Calculated properties

When Mn3Fe(PO4)4 (space group Cm) is calculated with r2SCAN+U, the calculated band gap is 1.50 eV. We ran HSE on Cs₃AuTe₂ (space group R3̄c, No. 167) and found that its calculated band gap is 2.76 eV. When Y₄Mo₂Si₃C₃ (space group C2/c, No. 15) is calculated with HSE, the calculated band gap is 0.00 eV. When SrLa₂S₂F₄ (space group I4/mmm, No. 139) is calculated with HSE, the calculated band gap is 2.74 eV. We ran HSE on HgFeF6 (space group P-1) and found that its calculated band gap is 2.22 eV. We ran HSE on Cu₂ZnO₄ (space group I4₁/a, No. 88) and found that its calculated band gap is 2.02 eV. When BiPtTeO₆ (space group P3̄1c, No. 163) is calculated with HSE, the calculated band gap is 0.00 eV. When MnNiSb₄ (space group P2/m, No. 10) is calculated with r²SCAN, the calculated band gap is 0.00 eV. We ran r²SCAN on Ca₃Mg₂Al (space group P4/mmm, No. 123) and found that its calculated band gap is 0.00 eV. We ran HSE on Cu₃TaTeS₃ (space group R3m, No. 160) and found that its calculated band gap is 2.43 eV. When Ca₅Bi₃F (space group I4/mcm, No. 140) is calculated with HSE, the calculated band gap is 0.42 eV. We ran r²SCAN on Na₂MgGeSe₄ (space group I4̄2m, No. 121) and found that its calculated band gap is 1.98 eV.